DFT results

We ran r²SCAN on orthorhombic RuRh2Pt2 in Immm, orthorhombic and found that its plasma energy is 7.10 eV, its rms band velocity at the Fermi level is 4.67 ×10⁵ m/s, its bulk resistivity × electron mean free path is 5.02 ×10⁻¹⁶ Ω m², its plasma frequency along the direction where it is lowest is 6.47 eV, its ħω_p (max) is 7.75 eV and its ρλ along the most favorable axis is 4.24 ×10⁻¹⁶ Ω m².
We ran r²SCAN on monoclinic Na3LaU2S6 in C2/m, monoclinic and found that its magnitude of the spin contribution to the uranium magnetic moment in the presence of SOC is 2.41 μ_B and its total spin mag. moment incl. SO coupling is 5.78 μB per formula unit.